Calculated properties

Formula	Space group	Method	Electronic density of states near the Fermi level (within about 0.2 eV) [states/eV per atom]
B4AlN2As3	R3m	r2SCAN+SOC	0.037